When a thin film exposing the (010) face of Ru2Si (about 8 Å thick, with Co for the outermost Ru) is calculated with DFT-r2SCAN, the net spin moment is 0.55 Bohr magnetons per atom.
We ran DFT-PBEsol on Ni2PtF8 in C2/m (remark: not the ground state) and found that its net spin moment is 0.36 Bohr magnetons per atom.
When a neutral Ta vacancy in TaSn2S3Se3 in P3m1 (36-atom cell) is calculated with r2SCAN+D3(BJ), the near-Fermi-level density of states (DOS, window half-width ≈ 0.4 eV) is 0.164 states/eV per atom.
We ran PET-MAD-S 1.6 (machine-learned potential) on neutral antisite Sb on the In sublattice in a sheet of InSbSe3 (35-atom cell, from the pure elements) and found that its defect formation energy is 0.91 eV.
We ran DFT-r2SCAN on neutral antisite Sc on the Sb sublattice in Sc4SbS3 in P6_3/mmc (48-atom cell, from the pure elements) (remark: doubtful) and found that its defect formation energy is 3.24 eV.
We ran SevenNet-l3i5 (machine-learned potential) on Bi substituting for Ge in BaInAuGe2 in I4mm (1 in 10) and found that its ΔE_sub is 0.01 eV.
We ran optB88-vdW on Cl on the S site (site 5 of 8) in TaNb2WS8 in R3m (1 in 24) and found that its near-Fermi-level density of states (DOS, window half-width ≈ 0.4 eV) is 0.511 states/eV per atom.
We ran DFT-HSE06 on the (010) face of Mg3WO6 in P2_1/c (10.6 Å film) and found that its E_vac − E_VBM is 6.78 eV.
We ran r2SCAN+D3(BJ) on In4Al2NP5 in Pm and found that its calculated highest occupied to lowest unoccupied eigenvalue gap is 0.087 eV.
When the (001) surface of Zr2Zn3 in Cmcm (6.3 Å film) is calculated with DFT (LDA), the near-Fermi-level density of states (DOS, window half-width ≈ 0.2 eV) is 1.060 states/eV per atom.
We ran MACE-MPA-0 (machine-learned potential) on the (101) face of GdAg2 in I4/mmm (13.7 Å film) and found that its E_surf is 1.00 J/m2.
When neutral antisite Te on the Co sublattice in Sc5Co2Te in Fmmm (32-atom cell, from the pure elements) is calculated with DFT-HSE06 (remark: doubtful: it includes the strain energy of another functional's geometry), the defect formation energy is -1.95 eV.